low-density amorphous structure of InGaZnO4 at 4.75 grams per cubic centimetre, Ga atom (bonded to 4 O at 1.81 to 1.90 Å) (the lower in coupling of 2 such), defect-free, melt-quenched sample 8
functional: DFT (r2SCAN)
remark: such values missed their lab check; a learned potential made the glass
⁷¹Ga NMR quadrupolar coupling parameter C_Q: 12.9 MHz
asymmetry η_Q of the quadrupole coupling tensor: 0.74